HSE06 predicts that Ag3FO4S (#215) (at 16 GPa) has an average volume per atom of 12.1 Å^3/atom. r²SCAN+rVV10 gives Ag5AsBa2SSe5 (#8) a formation energy from the elements of -0.75 eV/atom.